According to r2SCAN, NiAs-type iron monoantimonide [P6_3/mmc] has an energy of the FM state above the lowest magnetic order (collinear or noncollinear) of 65 meV per magnetic atom.